According to r2SCAN+rVV10 with HSE06 band edges, a cubic Al(100)/monoclinic ZrO2(111) Schottky contact (remark: this method failed a lab check: a barrier's change between two metals on one substrate) has an n-type Schottky barrier of 0.761 eV and a p-type Schottky barrier of 4.44 eV. Experiment gives Al on ZrO2 a Schottky barrier for electrons of 1.6 eV (film, internal photoemission).

At the r2SCAN+rVV10 with HSE06 band edges level, a cubic HfIr3(111)/trigonal BaSb2O6(11-20) Schottky contact (remark: this method failed a lab check: a barrier's change between two metals on one substrate) shows an n-type Schottky barrier of 0.980 eV and a p-type Schottky barrier of 3.89 eV.